DFT results

With r²SCAN with HSE06 band edges, we obtain for VNi2Ga on SiGe(110) (remark: this method failed its lab check) an n-type Schottky barrier of 0.52 eV and a p-type Schottky barrier of 0.51 eV.
Calculations on WSi2(001) deposited on Sr4As2O(001) with r²SCAN+rVV10 with HSE06 band edges (remark: this method failed a lab check: a barrier's change between two metals on one substrate) yield an n-type Schottky barrier of 0.28 eV and a p-type Schottky barrier of 1.47 eV.
With r²SCAN with HSE06 band edges, we obtain for Sc5Si3 on a 4H-SiC(0001) substrate (remark: this method failed its lab check) an n-type Schottky barrier of 1.28 eV and a p-type Schottky barrier of 1.85 eV.
Calculations on WP2 on 4H-SiC(000-1) with r²SCAN with HSE06 band edges (remark: this method failed its lab check) yield an n-type Schottky barrier of 1.77 eV and a p-type Schottky barrier of 1.36 eV.
Calculations on the a-NdTaO4/GaN interface with r²SCAN with hybrid band edges (remark: a learned potential made the glass; this method failed a lab check: barrier for electrons; 4f levels left out) yield a conduction band offset (barrier for electrons) of 1.872 eV.
Calculations on Mo3B2(100) deposited on hexagonal BN(0001) with r²SCAN+rVV10 with HSE06 band edges (remark: this method failed a lab check: a barrier's change between two metals on one substrate) yield an n-type Schottky barrier of 2.09 eV and a p-type Schottky barrier of 3.43 eV.
With r²SCAN+rVV10 with HSE06 band edges, we obtain for YbIn(110) deposited on SiC2N4(110) (remark: this method failed a lab check: a barrier's change between two metals on one substrate) an n-type Schottky barrier of 1.34 eV and a p-type Schottky barrier of 4.22 eV.
Calculations on Dy on a GaN(10-10) substrate with r²SCAN with HSE06 band edges (remark: this method failed its lab check; 4f levels left out) yield an n-type Schottky barrier of 0.61 eV and a p-type Schottky barrier of 2.54 eV.